Within r²SCAN, Mo2 O12 Te1 W1 (P4, No. 75) ((100)-plane biaxial strain: -2.25%, cell clamped out of plane) is found to have an energy relative to the unstrained cell of 15.04 meV/atom and a mean in-plane stress, positive in tension of -8.737 GPa. Within PET-OMat-S (machine-learned potential), Ag1 Mn3 N1 (P-4m2, No. 115) (biaxial ε∥ = -1%, (001) plane) (remark: doubtful) is found to have an energy relative to the unstrained cell of 1.403 meV/atom and a mean in-plane stress, positive in tension of -1.739 GPa. Within PET-OMAD-S (machine-learned potential), InBP2 (P-4m2) (+3% biaxial strain in the (001) plane) is found to have an energy relative to the unstrained cell of 13.94 meV/atom and a mean in-plane stress, positive in tension of 4.067 GPa. Within MACE-MPA-0 (machine-learned potential), Fe2 Mn1 (P-3m1, No. 164) (biaxial ε∥ = +0.75%, (0001) plane) is found to have an energy relative to the unstrained cell of 1.231 meV/atom and a mean in-plane stress, positive in tension of 2.351 GPa. β′-NbRu (strained +2.4% in shear between [110] and [001]) was studied in PET-OMat-S (machine-learned potential), where its energy relative to the unstrained cell equals 1.370 meV/atom and its shear stress equals 1.152 GPa. orthorhombic tridymite (silica) (C2221, No. 20) (+1% uniaxial deformation along [010]) was studied in Tersoff (force field), where its energy relative to the unstrained cell equals 0.447 meV/atom and its uniaxial stress, positive in tension equals 0.942 GPa. Ba2 S4 Zr1 (I4/mmm, No. 139) (biaxial ε∥ = +0.5%, (001) plane) was studied in PET-OMAD-S (machine-learned potential), where its energy relative to the unstrained cell equals 0.544 meV/atom and its mean in-plane stress, positive in tension equals 0.636 GPa. Within CHGNet 0.3.0 (machine-learned potential), Ba1 Ge1 Mn1 (P4/nmm, No. 129) (biaxial ε∥ = -0.8%, (001) plane) is found to have an energy relative to the unstrained cell of 0.479 meV/atom and a mean in-plane stress, positive in tension of -0.322 GPa. Within PBE+D3(BJ), ScHS2 (Cmc21) (+1.5% biaxial strain in the (010) plane) is found to have an energy relative to the unstrained cell of 2.875 meV/atom and a mean in-plane stress, positive in tension of 1.651 GPa. Within GGA-PBE, C1 Ga3 Ni9 (P4/mmm, No. 123) (biaxial ε∥ = +0.75%, (001) plane) is found to have an energy relative to the unstrained cell of 0.664 meV/atom and a mean in-plane stress, positive in tension of 1.416 GPa. Within GGA-PBEsol, Mo6 S8 Sn1 (R-3, No. 148) (uniaxial [0001] strain of +1.6%, laterally clamped) is found to have an energy relative to the unstrained cell of 2.976 meV/atom and a uniaxial stress, positive in tension of 3.372 GPa. ordered CoGa0.5Al0.5 (P4/mmm, No. 123) (+1% uniaxial deformation along [110]) was studied in PET-OMat-S (machine-learned potential), where its energy relative to the unstrained cell equals 0.800 meV/atom and its uniaxial stress, positive in tension equals 2.203 GPa. Within MACE-MPA-0+D3(BJ) (machine-learned potential), MgTiO3 (C2/m) (+1.5% biaxial strain in the (001) plane) is found to have an energy relative to the unstrained cell of 3.981 meV/atom and a mean in-plane stress, positive in tension of 3.875 GPa. Ba2 Nb1 O6 Sc1 (P4/mmm, No. 123) (+1% uniaxial deformation along [110]) was studied in GGA-PBE, where its energy relative to the unstrained cell equals 0.982 meV/atom and its uniaxial stress, positive in tension equals 2.334 GPa. Within SevenNet-l3i5 (machine-learned potential), C1 Hf4 N4 Ti1 (R3m, No. 160) (+0.75% uniaxial deformation along [11-20]) is found to have an energy relative to the unstrained cell of 0.607 meV/atom and a uniaxial stress, positive in tension of 2.258 GPa. Ge2 Nb1 O6 Sc1 (Amm2, No. 38) ((001)-plane biaxial strain: -3%, cell clamped out of plane) was studied in PET-MAD-S 1.6 (machine-learned potential), where its energy relative to the unstrained cell equals 21.46 meV/atom and its mean in-plane stress, positive in tension equals -9.032 GPa. Within PET-MAD-S 1.6 (machine-learned potential), Pt2GeSi (Pmc21) (+2.4% uniaxial strain along [001]) is found to have an energy relative to the unstrained cell of 2.811 meV/atom and a uniaxial stress, positive in tension of 2.366 GPa. Within Stillinger-Weber (force field), ordered Cd0.5Hg0.5S0.5Te0.5 (P3m1, No. 156) ((0001)-plane biaxial strain: +2%, cell clamped out of plane) is found to have an energy relative to the unstrained cell of 8.565 meV/atom and a mean in-plane stress, positive in tension of 2.305 GPa. A sheet of AlCl3 (+1% biaxial strain in its plane) was studied in PET-MAD-S 1.6+D3(BJ) (machine-learned potential), where its energy relative to the unstrained cell equals 1.404 meV/atom and its mean in-plane stress, positive in tension equals 0.577 N/m. ordered Cs0.25K0.75Cl (Pm-3m, No. 221) (biaxial ε∥ = -0.8%, (001) plane) was studied in CHGNet 0.3.0 (machine-learned potential), where its energy relative to the unstrained cell equals 0.588 meV/atom and its mean in-plane stress, positive in tension equals -0.302 GPa. Cl4 Cs6 O1 (R-3c, No. 167) (-0.8% uniaxial deformation along [11-20]) was studied in PET-OMAD-S (machine-learned potential), where its energy relative to the unstrained cell equals 0.120 meV/atom and its uniaxial stress, positive in tension equals -0.132 GPa. Sr2HfTiO6 (Pmm2) (+2.25% uniaxial strain along [100], other dimensions held) was studied in MACE-MPA-0 (machine-learned potential), where its energy relative to the unstrained cell equals 5.953 meV/atom and its uniaxial stress, positive in tension equals 6.098 GPa. rocksalt indium arsenide (Fm-3m, No. 225) (biaxial ε∥ = +0.8%, (111) plane) was studied in GFN1-xTB (tight binding), where its energy relative to the unstrained cell equals -0.407 meV/atom and its mean in-plane stress, positive in tension equals -0.315 GPa. titanium dioxide (TiO2) (Pnma, No. 62) (biaxial ε∥ = -1%, (010) plane) was studied in GFN1-xTB (tight binding) (remark: doubtful: it relaxed to a cell whose proportions differ from the given one's by over 8%), where its energy relative to the unstrained cell equals 0.694 meV/atom and its mean in-plane stress, positive in tension equals -0.349 GPa.